First-principles data

r2SCAN meta-GGA predicts that Bi substituting for Si in Mg2GeSiN4 [Pmn21] (1 in 4) has a unit cell dimension a of 6.317 Å, a unit cell dimension b of 5.759 Å, a lattice parameter c of 5.151 Å, a doped-site bond distance d_avg, averaged over the 4 nearest neighbours of 2.208 Å and a relative change in mean atomic volume of 5.380 %.

r2SCAN meta-GGA predicts that Ca4BiTe2I [I4/mmm] has a unit cell dimension a of 6.422 Å and a lattice parameter c of 13.03 Å.

r2SCAN meta-GGA predicts that an oxygen-on-nitrogen substitution (O_N) (site 1 of 3) in ZrNb5N6 [P-6m2] (1 out of 24) has a unit cell dimension a of 2.996 Å, a lattice parameter c of 16.78 Å, a doped-site bond distance d_avg, averaged over the 6 nearest neighbours of 2.264 Å and a relative change in mean atomic volume of 0.119 %.

r2SCAN meta-GGA predicts that a platinum-on-gold substitution (Pt_Au) (site 1 of 3) in Sr2Au4InSi3 [P-4m2] (x_Pt = 12.5%) has a unit cell dimension a of 4.404 Å, a lattice parameter c of 10.76 Å, a doped-site bond distance d_avg, averaged over the 4 nearest neighbours of 2.461 Å and a relative change in mean atomic volume of -0.804 %.

HSE06 hybrid DFT gives a tin-on-sulfur substitution (Sn_S) (site 1 of 2) in Sc2S3 (scandium(III) sulfide) [Fddd] (1 out of 24) a unit cell dimension a of 7.395 Å, a unit cell dimension b of 10.61 Å, a lattice parameter c of 22.11 Å, a doped-site bond distance d_avg, averaged over the 4 nearest neighbours of 2.965 Å and a relative change in mean atomic volume of 1.606 %.

DFT (PBEsol) gives a substitutional antimony dopant (Sb_Fe) in α-iron (1 out of 32) a unit cell dimension a of 2.812 Å, a doped-site bond distance d_avg, averaged over the 8 nearest neighbours of 2.525 Å and a relative change in mean atomic volume of 2.740 %.

r2SCAN meta-GGA gives LaRh2B2N [I4/mmm] a unit cell dimension a of 3.905 Å and a lattice parameter c of 9.903 Å.

r2SCAN meta-GGA gives a boron-on-carbon substitution (B_C) (site 6 of 6) in HfNb7Al2C6 [P3m1] (x_B = 4.17%) a unit cell dimension a of 3.154 Å, a lattice parameter c of 24.43 Å, a doped-site bond distance d_avg, averaged over the 6 nearest neighbours of 2.272 Å and a relative change in mean atomic volume of 0.150 %.

r2SCAN meta-GGA predicts that Bi substituting for Si in Ti2CSi [P63/mmc] (1 in 8) has a unit cell dimension a of 3.073 Å, a lattice parameter c of 12.91 Å, a doped-site bond distance d_avg, averaged over the 6 nearest neighbours of 2.807 Å and a relative change in mean atomic volume of 2.619 %.

r2SCAN meta-GGA gives Ta substituting for V (site 1 of 2) in V3Ru [Cmcm] (8.33% Ta) a unit cell dimension a of 6.013 Å, a unit cell dimension b of 8.452 Å, a lattice parameter c of 4.239 Å, a doped-site bond distance d_avg, averaged over the 14 nearest neighbours of 2.784 Å and a relative change in mean atomic volume of 2.361 %.

HSE06 hybrid DFT predicts that a selenium-on-fluorine substitution (Se_F) (next to 8 F and 4 La) in LaF3 (lanthanum fluoride) [P-3c1] (1 out of 18) has a unit cell dimension a of 7.420 Å, a lattice parameter c of 7.648 Å, a doped-site bond distance d_avg, averaged over the 12 nearest neighbours of 2.990 Å and a relative change in mean atomic volume of 7.229 %.

HSE06 hybrid DFT predicts that a silver-on-sodium substitution (Ag_Na) in K2Na2SeTe [P4mm] (1 out of 8) has a unit cell dimension a of 4.871 Å, a lattice parameter c of 7.986 Å, a doped-site bond distance d_avg, averaged over the 4 nearest neighbours of 2.944 Å and a relative change in mean atomic volume of -1.682 %.

r2SCAN meta-GGA predicts that Cu substituting for Ni in ScRh2Ni [P4/mmm] (1 in 8) has a unit cell dimension a of 3.922 Å, a lattice parameter c of 3.657 Å, a doped-site bond distance d_avg, averaged over the 12 nearest neighbours of 2.725 Å and a relative change in mean atomic volume of 0.295 %.

r2SCAN meta-GGA gives Ti3Fe8Pt [P3m1] (remark: doubtful) a unit cell dimension a of 4.823 Å and a lattice parameter c of 7.834 Å.

r2SCAN meta-GGA gives a platinum-on-palladium substitution (Pt_Pd) (next to 2 Au and 10 Pd) in Pd7Au [Fm-3m] (1 out of 28) a unit cell dimension a of 7.875 Å, a doped-site bond distance d_avg, averaged over the 12 nearest neighbours of 2.782 Å and a relative change in mean atomic volume of 0.038 %.

r2SCAN meta-GGA predicts that K2LaYO4 [P2/m] has a unit cell dimension a of 6.224 Å, a unit cell dimension b of 3.583 Å and a lattice parameter c of 6.545 Å.

r2SCAN meta-GGA predicts that TaNbN2 [P-3m1] has a unit cell dimension a of 2.920 Å and a lattice parameter c of 5.868 Å.

r2SCAN meta-GGA gives BaMg11Zn [C2/m] a unit cell dimension a of 5.833 Å, a unit cell dimension b of 14.72 Å and a lattice parameter c of 7.896 Å.

r2SCAN meta-GGA predicts that a lead-on-aluminum substitution (Pb_Al) in YSc2Al [P4mm] (1 out of 8) has a unit cell dimension a of 3.409 Å, a lattice parameter c of 8.477 Å, a doped-site bond distance d_avg, averaged over the 12 nearest neighbours of 3.240 Å and a relative change in mean atomic volume of 1.062 %.

r2SCAN meta-GGA gives Pt9Cu3B5 [P-62m] a unit cell dimension a of 9.022 Å and a lattice parameter c of 2.967 Å.

r2SCAN meta-GGA gives a boron-on-germanium substitution (B_Ge) in tetragonal germanium dioxide (x_B = 6.25%) a unit cell dimension a of 4.426 Å, a lattice parameter c of 2.851 Å, a doped-site bond distance d_avg, averaged over the 6 nearest neighbours of 1.989 Å and a relative change in mean atomic volume of 0.018 %.

r2SCAN meta-GGA predicts that a scandium-on-hafnium substitution (Sc_Hf) (site 2 of 4) in Hf7C3 [R-3m] (1 out of 28) has a unit cell dimension a of 3.255 Å, a lattice parameter c of 55.05 Å, a doped-site bond distance d_avg, averaged over the 6 nearest neighbours of 2.355 Å and a relative change in mean atomic volume of 0.175 %.

HSE06 hybrid DFT predicts that Fe substituting for Te (site 5 of 5) in In7Te10 [R32] (1 in 20) has a unit cell dimension a of 14.90 Å, a lattice parameter c of 18.90 Å, a doped-site bond distance d_avg, averaged over the 3 nearest neighbours of 2.821 Å and a relative change in mean atomic volume of -6.103 %.

HSE06 hybrid DFT gives As substituting for S (site 1 of 2) in SrGa2S4 [Cccm] (1 in 32) a unit cell dimension a of 6.051 Å, a unit cell dimension b of 10.52 Å, a lattice parameter c of 10.61 Å, a doped-site bond distance d_avg, averaged over the 2 nearest neighbours of 2.433 Å and a relative change in mean atomic volume of 0.484 %.